Q: What does r²SCAN give for a (10-10) slab of hexagonal Ni₃In (remark: on (10−10), with the saddle 0.44 eV below the gas)?
A: The dissociative adsorption barrier of gas-phase H₂S (r2SCAN) is 0.00 eV.

Task: estimate the r²SCAN result for HoMgCu [P-62m] (remark: 4f levels left out).
Answer: computed electronic band gap 0.00 eV

Task: estimate the r²SCAN result for ZrAgZn [P4/nmm].
Answer: magnetization M 0.00 μB per atom

Q: What does DD-RSH-CAM with spin-orbit coupling give for Bi₂WO₆ [C2/m]?
A: The computed minimum direct energy gap less the fundamental gap with the dielectric-dependent range-separated hybrid DD-RSH-CAM is 0.18 eV.